When orthorhombic Mo3TaC4 in Cmmm is calculated with vdW-DF-cx (remark: doubtful: it includes the strain energy of another functional's geometry), the formation energy is -0.14 eV per atom.

When Pb3ZnSe4 in R-3m is calculated with SCAN (remark: doubtful: it includes the strain energy of another functional's geometry), the formation energy is -0.52 eV per atom.

We ran PBE+U on buetschliite-type MnK2Se2O6 and found that its formation energy is -1.77 eV per atom.

We ran DFT (r2SCAN) on monoclinic GaAlIn3N2As3 in Cm (remark: doubtful: it includes the strain energy of another functional's geometry) and found that its formation energy is -0.29 eV per atom.

We ran optB88-vdW on In3GaTe2Se2 in P3m1 (remark: doubtful: it includes the strain energy of another functional's geometry) and found that its formation energy is -0.40 eV per atom.

When tetragonal FeSrO2 in P4/mmm is calculated with DFT (r2SCAN), the formation energy is -1.73 eV per atom.

When tetragonal Lu2CH2 in I-4m2 is calculated with DFT-PBEsol, the formation energy is -0.17 eV per atom.

When trigonal HfVSSe3 in P3m1 (spins ferromagnetic) is calculated with vdW-DF-cx (remark: doubtful: it includes the strain energy of another functional's geometry), the formation energy is -1.12 eV per atom.

When monoclinic TiW3S2Se6 in Pm is calculated with DFT-PBE (remark: doubtful: it includes the strain energy of another functional's geometry), the formation energy is -0.66 eV per atom.

When orthorhombic Cd3PAs in Pmm2 is calculated with DFT-PBEsol, the formation energy is 0.04 eV per atom.

When InZr2C MAX phase is calculated with DFT-PBEsol, the formation energy is -0.79 eV per atom.

We ran SevenNet-0 (machine-learned potential) on a sheet of Pt3GeSe4 and found that its formation energy is 0.06 eV per atom.

When hexagonal Co4GeSi in P-6m2 is calculated with r2SCAN+rVV10, the formation energy is -0.06 eV per atom.

When hexagonal NbRuSe4 in P-6m2 is calculated with DFT (LDA) (remark: doubtful: it includes the strain energy of another functional's geometry), the formation energy is -0.51 eV per atom.

We ran MACE-MPA-0 (machine-learned potential) on tetragonal TlZnScC2 in P-4m2 and found that its formation energy is 0.66 eV per atom.

We ran DFT (r2SCAN) on orthorhombic MoW in Ama2 and found that its formation energy is 0.10 eV per atom.

We ran DFT-PBE on monoclinic Y2Sc5N7 in C2/m (remark: doubtful: it includes the strain energy of another functional's geometry) and found that its formation energy is -1.84 eV per atom.

We ran PW91 on HfZrSiO6 in P3m1 and found that its formation energy is -2.86 eV per atom.

We ran DFT (r2SCAN) on Cd4HgTe5 in Imm2 and found that its formation energy is -0.49 eV per atom.

We ran PBEsol+SOC on hexagonal CdS in P63mc (remark: doubtful: it includes the strain energy of another functional's geometry) and found that its formation energy is -0.62 eV per atom. In experiments on CdS (ZnS type), the formation enthalpy is -162 kJ/mol, or -0.84 eV/atom.

When a two-dimensional (2D) nanosheet of SnZn2Br6 is calculated with PET-OMAD-S (machine-learned potential), the formation energy is -0.90 eV per atom.

When monoclinic Ni2Co2SiGe3 in Pm is calculated with DFT-PBEsol, the formation energy is -0.41 eV per atom.

When trigonal Ir2Si3 in P-3m1 is calculated with LAK (remark: doubtful: it includes the strain energy of another functional's geometry), the formation energy is -0.39 eV per atom.

We ran PET-OMAD-S (machine-learned potential) on rhombohedral MgSiSb2 in R3m and found that its formation energy is 0.10 eV per atom.

When hexagonal CrMoC2 in P63/mmc is calculated with DFT-PBEsol, the formation energy is -0.05 eV per atom.

When Sn5CdO6 in Pmm2 is calculated with optB88-vdW (remark: doubtful: it includes the strain energy of another functional's geometry), the formation energy is -1.34 eV per atom.

When Ir3Ga in Pm-3m is calculated with AM05, the formation energy is -0.04 eV per atom.

When rutile HfO2 in P42/mnm is calculated with MACE-MPA-0 (machine-learned potential), the formation energy is -3.71 eV per atom. Measurements on HfO2 (phase not stated) find a formation enthalpy of -271 kcal/mol, or -3.92 eV/atom (298 K).

When rhombohedral Mg6CdSe2Te5 in R3m is calculated with MACE-MPA-0 (machine-learned potential), the formation energy is -0.92 eV per atom.

We ran DFT (LDA) on cubic MgCa in Pm-3m and found that its formation energy is -0.14 eV per atom.

When monoclinic NbTaTiN3 in C2/c is calculated with DFT (r2SCAN), the formation energy is -1.42 eV per atom.

When tetragonal Ni2TeO in P4/mmm is calculated with DFT (r2SCAN) (remark: not the ground state; doubtful: it includes the strain energy of another functional's geometry), the formation energy is 0.14 eV per atom.